Simulation summary

We ran WC on CsRbMn2Br6 (P-6m2) (remark: not the ground state) and found that its maximum local spin moment is 4.467 μ_B and its formation energy referenced to the P63/mmc phases of CsMnBr3 and RbMnBr3 is 0.555 meV per atom.
We ran PBEsol on a substitutional iron impurity at the manganese site in a sheet of Mn2CoO6 (16.7% Fe) (remark: not the ground state) and found that its maximum local spin moment is 2.501 μ_B.